Calculated properties

We ran RPBE on rescaled r²SCAN geometries on P at a vacancy trap on the Ni sublattice of trinickel silicide (Ni₃Si) in Pm-3m, cubic (P next to 11 Ni and 1 Si, one Si atom moved from its own site to a site of Ni) (remark: not checked against measurements; the small cell strains the interstitial, raising its energy) and found that its binding energy of interstitial phosphorus to the vacancy excluding ZPE (positive for attraction) is 3.43 eV and its E_b(P–vacancy) for interstitial P (positive = bound, incl. r²SCAN ZPE) is 3.47 eV. We ran RPBE//rev-vdW-DF2 on atomic N adsorbed on Ir(111) precovered with 1.9 hfac per nm² (1.61 nm² cell, hfac: hexafluoroacetylacetonate) (remark: the same calculation in rev-vdW-DF2 missed its lab check on clean surfaces; the clean surface's cell may differ in width) and found that its E_ads − E_ads(clean surface), positive if weaker is 0.15 eV. We ran r²SCAN + Kubo-Greenwood on PBEsol geometries on amorphous Sc₂Al (a-Sc₂Al) (melt-quenched, atoms at rest) (remark: this method missed its lab check on glasses; a learned potential made the glass) and found that its electrical resistivity in the T → 0 limit is 209 μΩ·cm. When an O atom (bonded to 1 In, 1 Ga and 2 Zn; 3.91 Å from the defect) at interstitial H (charge -1; as H on metal; nearest metals Zn at 1.8 Å, In at 2.0 Å, Zn at 2.6 Å, Ga at 2.8 Å and Ga at 2.9 Å) in amorphous In-Ga-Zn oxide (In:Ga:Zn = 1:3:2) is calculated with r2SCAN meta-GGA (remark: such values missed their lab check; a learned potential made the glass; usually not the lowest form at this charge), the ¹⁷O quadrupolar coupling constant C_Q is -3.12 MHz and the EFG asymmetry parameter η is 0.86. When a surface Ga atom (bonded to 3 O, and to As of the adsorbate; level with the adsorbate-free surface's top heavy atom; one of 2 alike) beside reacted AsH3 (split into AsH2 (on Ga) and H (on O)) on bare (010) face of beta-Ga₂O₃ (coverage 0.73 per nm²) is calculated with r²SCAN on r²SCAN+rVV10 geometries (remark: the surface is metastable, as it has a lower form; other products may be lower), the net Bader charge of the gallium atom in the ground state is 1.67 e and the QTAIM charge of Ga in the presence of the core hole, including the hole's charge is 1.93 e. When adsorbed cyclo[CH(SiCl)CHCHCHCH] on the Si-terminated Mo₅Si₃(110) surface is calculated with rev-vdW-DF2 (remark: this method missed its lab check), the reaction energy of formation from gaseous HCl, SiH₄, CH₄ and H₂ is 3.36 eV. We ran LAK on r²SCAN geometries on an O atom (bonded to 3 In and 1 Ga; 3.45 Å from the defect) at an O vacancy holding one H (charge -1; as H on metal; the missing O was bonded to 1 In, 2 Ga and 1 Zn; nearest metals Zn at 1.9 Å, Ga at 1.9 Å, In at 2.5 Å, Ga at 2.9 Å and Ga at 3.1 Å) in a-InGaZnO₄ (remark: such values missed their lab check; a learned potential made the glass; it may ionize in a larger cell; metals trap two of the electrons, and in HSE06 such forms are almost never as stable as charge +1; includes a lasting rearrangement of the glass; the sign means little, as η is near 1) and found that its ¹⁷O quadrupolar coupling constant C_Q is 2.64 MHz. We ran RPBE//r²SCAN+rVV10 on the etch reaction AlF3(s) + 3 H2O(g) → Al(OH)3(g) + 3 HF(g) of AlF₃(s) in R-3c (remark: only r2SCAN+rVV10 has a lab check's verdict) and found that its net reaction energy per atom removed is 3.28 eV. We ran DD-PBE0 on HSE06 geometries on a Fe dopant on a Si site in zincblende SiGe in F-43m, cubic (an ordered alloy, charge -2, spin 2, about Td symmetry, nucleus: Ge with 3 Si at 2.38 to 2.39 Å and 1 Fe at 2.43 Å, 2.43 Å from the atom with the most spin, mean of 4 alike) (remark: the isotropic part lacks core polarization) and found that its a_iso(⁷³Ge) is -6.45 MHz and its ⁷³Ge anisotropic hf coupling A_aniso (A∥ = A_iso + 2A_aniso) is -1.23 MHz. When W in an interstitial position in corundum (aluminium oxide) (net spin 1 μB at charge +5 and 0 μB at charge +4) is calculated with HSE06 hybrid DFT (remark: one charge is never the lowest (negative U); the same atoms are lower as another defect; it has rearranged away from the named sites; an unsure charge correction), the mass-weighted displacement ΔQ between charge states +5 and +4 is 4.72 amu^½ Å and the maximum atomic displacement between charge states +5 and +4 is 0.83 angstrom. When InAlP2 (P-4m2) with O on 3.12% of the P sites (6.8×10²⁰ cm⁻³) (ordered alloy, periodic array of neutral dopants, at the undoped r2SCAN lattice, no spin-orbit coupling) is calculated with LAK on r²SCAN geometries (remark: not checked against measurements), the calculated mean position of the second-lowest majority-spin-channel impurity band within the gap with respect to the valence-band top is 2.19 eV, the calculated second-lowest majority-spin gap impurity band minimum relative to the VBM is 2.10 eV, the calculated second-lowest majority-spin in-gap impurity band, top above E_VBM is 2.32 eV, the filling fraction of the second-lowest in-gap impurity band in the majority-spin channel is 0.0 %, the O weight of the second-lowest majority-spin in-gap impurity band is 4 % and the neighbor-atom character around O of the second-lowest in-gap impurity band in the majority-spin channel is 52 %. We ran r²SCAN on HSE06 geometries on a Tc dopant on a Si site in 4H-silicon carbide (4H polytype, charge 0, spin 1/2, on the quasi-cubic site of Si, about C1 symmetry, nucleus: C with 3 Si at 1.87 to 1.88 Å and 1 Tc at 2.04 Å, 2.04 Å from the atom with the most spin) and found that its local spin population from Voronoi analysis is 0.014 electrons. We ran r²SCAN+rVV10 on isolated Ta_ad on W(110) (biaxial tension, ε = 1.5%) (remark: not checked against measurements) and found that its lowest hopping diffusion barrier is 0.768 eV. When interstitial Ar in 2H-MoSe2 in P63/mmc is calculated with DD-RSH-CAM (remark: a lower state may be missing; this method missed its lab check), the only stable charge state is 0.00 e. We ran r²SCAN+rVV10 on the reaction B(C2H5)3(g) + NH2* → NH(B(C2H5)2)* + C2H6(g) (exchange with a surface group; the two bonds swap partners) at a surface Al atom on otherwise bare AlN(10-10) surface (a neighbouring N bears H, 1.23 nm² cell) (remark: not checked against measurements) and found that its reaction barrier with respect to the adsorbed initial state is 1.91 eV, its energy of the transition state with respect to the infinitely separated reactants is 0.06 eV and its activation barrier for the reverse reaction, starting from the adsorbed products is 2.39 eV. We ran r²SCAN on r²SCAN+rVV10 geometries on a C atom (bonded to H and 2 C; one of 4 alike) of intact adsorbed HfCp(NMe2)3 on clean Si-Co-Si trilayer-terminated CoSi₂(111) (coverage 0.91 per nm²) (remark: partly dissociated, with a bond stretched by over 18%) and found that its net Bader charge of the carbon atom in the ground state is -0.04 e and its initial-state C 1s CLS range over like atoms (max − min) is 0.19 eV. We ran binary-encounter-Bethe (BEB) theory on Hartree-Fock orbitals with an ωB97M-V threshold on gaseous BiMe3 (name: trimethylbismuth) (remark: this method missed its lab check) and found that its maximum total electron-impact ionization cross section is 14.1 Å². We ran r²SCAN+rVV10 on polar orthorhombic (Pca21) HfO2 with Y on 6.25% of the cation sites and compensating vacancies on 1.56% of the O sites, with the dopants filling adjacent cation planes in turn, normal to the polar phase's c axis (stress-free, Hf30Y2O63 cell, uniform polarization reversal through the tetragonal structure) and found that its volume per cation site at the transition state is 33.42 Å³ and its calculated energy gap (at the transition state) is 4.34 eV. When an In atom (bonded to 5 O at 2.08 to 2.20 Å) in In-Ga-Zn oxide (amorphous, 3:2:1 metal atomic ratio) (defect-free, quenched sample 3) is calculated with r²SCAN with semicore states (remark: such values missed their lab check, which had only other elements; a learned potential made the glass), the ¹¹⁵In C_Q is 249 MHz. We ran PBE0-D3(BJ) on r²SCAN+rVV10 geometries on the reaction Al-O + CH3OH → Al-OCH3 + H-O of one molecule with one Al-O bond in amorphous LaAlO3 (at one 1.75 Å bond picked as typical, with the attacked Al bonded to 4 O, and the leaving O to 2 Al and 2 La at angles of 85°, 121° and 126° to the bond) (remark: a learned potential made the glass) and found that its calculated Γ-point band gap of the cell before the molecule is introduced is 6.00 eV and its calculated E_g(Γ) of the cell in the reactant complex is 5.86 eV. We ran r2SCAN meta-GGA on a La dopant on a Zr site in m-zirconium oxide (net spin 2 μB at charge +1 and 1 μB at charge 0) (remark: the same atoms are lower as another defect; one charge would lose its carrier to a band; the host also self-traps holes; such energies were too low in their lab check) and found that its Franck-Condon photoionization energy for hole release from charge +1 is 0.84 eV. We ran rev-vdW-DF2 on F penetration into Pd(111) (the most weakly bound atom of an adsorbed layer of 5.0 F atoms/nm² (3 per cell), with the others left on the surface, from its most stable site on the surface to that 2.15 to 4.3 Å deep) (remark: not checked against measurements; the saddle leads to a state with a displaced host atom) and found that its overall classical barrier height (ZPE excluded) is 3.24 eV, its zero-point vibrational energy (ZPVE) correction to the barrier height is -0.01 eV and its frequency prefactor evaluated at 300 °C is 2.4e+12 s⁻¹. When one N2 molecule in Sc₂O₃ (amorphous) (at one cell's bottleneck, in a ring of 5 Sc and 5 O atoms, centred 1.63 Å from the nearest atom of the undisturbed glass, closest contact N to O 2.22 Å) is calculated with transition-state theory on r²SCAN+rVV10 (remark: not checked against measurements; a learned potential made the glass; bonds of the glass change; for the intact gas, which may also react with the glass; a lower path may be missing; uncertain by an order of magnitude or more; a real film may be far more permeable), the decadic logarithm of the gas permeability coefficient in mol·m⁻¹·s⁻¹·Pa⁻¹ for that cell at infinite dilution and 25 °C is -94.2, the decadic logarithm of the gas permeability coefficient in mol·m⁻¹·s⁻¹·Pa⁻¹ for that cell at infinite dilution and 200 °C is -65.2 and the decadic logarithm of the gas permeability coefficient in mol·m⁻¹·s⁻¹·Pa⁻¹ for that cell at infinite dilution and 400 °C is -50.4. We ran HSE06 at r²SCAN's lattice on the F-Na pair (F_O–Na_Zn) in wurtzite zinc(II) oxide in P6₃mc, hexagonal (charge 0, Cs symmetry) and found that its interatomic distance d_Na–O from the defect Na, averaged over 3 adjacent O atoms is 2.170 angstrom and its interatomic distance d_F–Zn from the defect F, averaged over 3 adjacent Zn atoms is 2.112 angstrom.